Calculated properties

r2SCAN meta-GGA predicts that NaAuTe (P63/mmc) (+1% uniaxial strain along [0001]) has a strain energy of 0.155 meV/atom and a tension-positive uniaxial stress of 0.265 GPa.

DFT-LDA predicts that Zn5S3Se2 (R3m, No. 160) (uniaxial [1-100] strain of -1.2%) has a calculated band gap Eg of 1.4 eV.

PBE+D3(BJ) gives SnHfS2Se2 (P2/m, No. 10) (remark: without LO-TO splitting) a highest phonon wavenumber at q = 0 (without LO–TO splitting) of 304 cm-1.

DFT (PBE) predicts that Si8C7Ge (Pm, No. 6) ((001) biaxial strain, ε = -0.5%) has an average DOS within approximately ±0.4 eV of the Fermi level of 0.092 states/eV per atom, a strain energy of 1.020 meV/atom and a mean in-plane normal stress in the tension-positive convention of -2.251 GPa.

optB88-vdW gives hafnium tetrachloride (HfCl4) (P2/c, No. 13) a calculated minimum direct band gap of 3.993 eV.

DFT (PBE) gives Ba4SbNbS8 (C2/m, No. 12) (remark: doubtful) an average DOS within approximately ±0.4 eV of the Fermi level of 0.192 states/eV per atom.

SevenNet-l3i5 (machine-learned potential) predicts that MnNiP (P-62m) has an average volume per atom of 11 A^3/atom.

r2SCAN meta-GGA predicts that Cs2LiCoF6 (R-3m) (-1% biaxial strain in the (0001) plane) (remark: doubtful: the run may have ended in a false, metastable or unconverged electronic or spin state) has a max. atomic spin moment ms of 3.114 μ_B.